Task: estimate the PET-OMat-S (machine-learned potential) result for Na2HgO2 in No. 139 (+1.6% equibiaxial strain in (001)).
Answer: strain energy per atom 1.952 meV atom⁻¹ and average in-plane normal stress (+ tensile, − compressive) 1.163 GPa

Task: estimate the PET-OMat-S (machine-learned potential) result for H2PbFe2As2O10 in No. 12 (-1% equibiaxial strain in (100)).
Answer: strain energy per atom 1.274 meV atom⁻¹ and average in-plane normal stress (+ tensile, − compressive) -1.725 GPa

Q: What does PBEsol give for ordered Hf0.25Ti0.75O2 in No. 3 (+1% uniaxial strain parallel to [001])?
A: The strain energy per atom is 0.776 meV atom⁻¹ and the applied uniaxial stress (σ > 0 for tension) is 2.493 GPa.

Task: estimate the Tersoff (force field) result for 4H-Ge (+3% equibiaxial strain in (10-10)).
Answer: strain energy per atom 20.92 meV atom⁻¹ and average in-plane normal stress (+ tensile, − compressive) 4.690 GPa

Task: estimate the PET-MAD-S 1.6+D3(BJ) (machine-learned potential) result for Ru4GeSi3 in R3 (+1.2% biaxial strain in the (11-20) plane).
Answer: strain energy per atom 3.562 meV atom⁻¹ and average in-plane normal stress (+ tensile, − compressive) 3.530 GPa

Q: What does PET-OMAD-S+D3(BJ) (machine-learned potential) give for BaCl2 in Pnma (-2.4% biaxial strain in the (001) plane)?
A: The strain energy per atom is 5.712 meV atom⁻¹ and the average in-plane normal stress (+ tensile, − compressive) is -1.448 GPa.

Task: estimate the BLYP result for ordered Ga0.5Al0.5N in No. 156 (+1% equibiaxial strain in (0001)).
Answer: strain energy per atom 2.834 meV atom⁻¹ and average in-plane normal stress (+ tensile, − compressive) 4.006 GPa

Q: What does r²SCAN+D3(BJ) give for BiSbSe2Te in No. 160 (-1.5% equibiaxial strain in (0001))?
A: The strain energy per atom is 3.693 meV atom⁻¹ and the average in-plane normal stress (+ tensile, − compressive) is -1.322 GPa.

Q: What does r2SCAN give for half-Heusler YPdBi in No. 216 (+1% uniaxial strain parallel to [110])?
A: The strain energy per atom is 0.818 meV atom⁻¹ and the applied uniaxial stress (σ > 0 for tension) is 1.080 GPa.

Task: estimate the r²SCAN+rVV10 result for TaWMo2Se8 in No. 8 (+2.25% uniaxial strain parallel to [010]).
Answer: strain energy per atom 5.195 meV atom⁻¹ and applied uniaxial stress (σ > 0 for tension) 3.512 GPa

Q: What does PET-OMat-S (machine-learned potential) give for MgCd2ZnSe4 in No. 82 (-1.2% equibiaxial strain in (001))?
A: The strain energy per atom is 1.298 meV atom⁻¹ and the average in-plane normal stress (+ tensile, − compressive) is -0.639 GPa.

Task: estimate the rigid-ion Morse (force field) result for ZrO2 in No. 137 (+2% equibiaxial strain in (110)) (remark: doubtful).
Answer: strain energy per atom 19.66 meV atom⁻¹ and average in-plane normal stress (+ tensile, − compressive) 13.80 GPa

Task: estimate the MACE-MPA-0 (machine-learned potential) result for chalcopyrite CuInSe2 in No. 122 (under uniaxial strain of +2.25% in the [110] direction, other dimensions fixed).
Answer: strain energy per atom 3.210 meV atom⁻¹ and applied uniaxial stress (σ > 0 for tension) 1.766 GPa

Q: What does PET-OMat-S (machine-learned potential) give for hP12-WB2 in P63/mmc (-2.4% biaxial strain in the (10-10) plane)?
A: The strain energy per atom is 25.80 meV atom⁻¹ and the average in-plane normal stress (+ tensile, − compressive) is -19.14 GPa.

Task: estimate the PBEsol result for β-K2Hg3Ge2S8 (+3% uniaxial strain parallel to [100]).
Answer: strain energy per atom 1.341 meV atom⁻¹ and applied uniaxial stress (σ > 0 for tension) 0.609 GPa

Task: estimate the MACE-MPA-0 (machine-learned potential) result for Ba4InNbO8 in No. 12 ((100) biaxial strain, ε_∥ = +3%, ε_⊥ = 0).
Answer: strain energy per atom 18.62 meV atom⁻¹ and average in-plane normal stress (+ tensile, − compressive) 5.301 GPa

Q: What does GFN1-xTB (tight binding) give for ordered In0.125Ga0.875P in No. 156 (+3% equibiaxial strain in (0001))?
A: The strain energy per atom is 18.43 meV atom⁻¹ and the average in-plane normal stress (+ tensile, − compressive) is 4.081 GPa.

Q: What does PBE+D4 give for zinc-blende ZnS in F-43m (+3.6% shear strain between [001] and [110])?
A: The strain energy per atom is 4.171 meV atom⁻¹ and the shear stress is 1.766 GPa.

Q: What does PBE give for Y2TaNbO8 in No. 5 (+1.5% uniaxial strain parallel to [010])?
A: The strain energy per atom is 1.304 meV atom⁻¹ and the applied uniaxial stress (σ > 0 for tension) is 2.456 GPa.

Task: estimate the LAK result for Hf3VCN3 in No. 38 (+1.5% [010]/[001] shear strain) (remark: doubtful).
Answer: strain energy per atom 1.356 meV atom⁻¹ and shear stress 2.499 GPa

Task: estimate the r2SCAN result for InGaAlP3 in No. 156 (+2% equibiaxial strain in (0001)).
Answer: strain energy per atom 9.393 meV atom⁻¹ and average in-plane normal stress (+ tensile, − compressive) 3.297 GPa

Q: What does GFN1-xTB (tight binding) give for Ga2PAs in Cm (+0.8% uniaxial strain along [001])?
A: The strain energy per atom is 0.362 meV atom⁻¹ and the applied uniaxial stress (σ > 0 for tension) is 0.633 GPa.

Task: estimate the PET-OMat-S (machine-learned potential) result for rutile-type NiF2 (-1.6% equibiaxial strain in (001)).
Answer: strain energy per atom 3.245 meV atom⁻¹ and average in-plane normal stress (+ tensile, − compressive) -2.858 GPa

Task: estimate the r2SCAN result for ordered Ge0.5Sn2.5N4 in No. 216 (-1.5% uniaxial strain parallel to [001]).
Answer: strain energy per atom 2.067 meV atom⁻¹ and applied uniaxial stress (σ > 0 for tension) -3.279 GPa

Q: What does PBEsol give for Co3Al5 in No. 6 (-2% equibiaxial strain in (001)) (remark: doubtful)?
A: The strain energy per atom is 10.30 meV atom⁻¹.

Task: estimate the PET-OMat-S (machine-learned potential) result for rhombohedral double perovskite Ba2LaIrO6 ((0001) biaxial strain, ε_∥ = +2.4%, ε_⊥ = 0).
Answer: strain energy per atom 14.99 meV atom⁻¹ and average in-plane normal stress (+ tensile, − compressive) 5.831 GPa

Task: estimate the RPBE result for Pb2ZrTiO6 in No. 25 (+2% equibiaxial strain in (010)) (remark: doubtful: it includes the strain energy of another functional's geometry).
Answer: strain energy per atom -3.668 meV atom⁻¹

Q: What does GFN1-xTB (tight binding) give for InGa3P3Sb in No. 25 (-2.4% uniaxial strain parallel to [100])?
A: The strain energy per atom is 4.214 meV atom⁻¹ and the applied uniaxial stress (σ > 0 for tension) is -2.300 GPa.

Q: What does PET-MAD-S 1.6 (machine-learned potential) give for zinc-blende BP in No. 216 (+1.6% equibiaxial strain in (001))?
A: The strain energy per atom is 6.527 meV atom⁻¹ and the average in-plane normal stress (+ tensile, − compressive) is 5.568 GPa.

Task: estimate the PET-OMAD-S (machine-learned potential) result for Mg2ZnO3 in No. 187 (+1% equibiaxial strain in (0001)).
Answer: strain energy per atom 1.577 meV atom⁻¹ and average in-plane normal stress (+ tensile, − compressive) 2.239 GPa

Task: estimate the PET-OMat-S (machine-learned potential) result for Sr2HfMnO6 in No. 123 (-2% uniaxial strain parallel to [001]) (remark: not the ground state).
Answer: strain energy per atom 4.955 meV atom⁻¹ and applied uniaxial stress (σ > 0 for tension) -6.261 GPa

Q: What does MACE-MPA-0 (machine-learned potential) give for SrPt2As2 in P4/nmm (+3% biaxial strain in the (001) plane)?
A: The strain energy per atom is 10.21 meV atom⁻¹ and the average in-plane normal stress (+ tensile, − compressive) is 2.612 GPa.